Simulation summary

[ωB97M-V/SMD//B3LYP-D4 with no outer waters] aqueous species [Zr(H2O)8]^4+, square antiprismatic, singlet: WBI_min(Zr–OH2) = 0.42, highest Wiberg bond index (WBI) between Zr and a coordinated water molecule = 0.43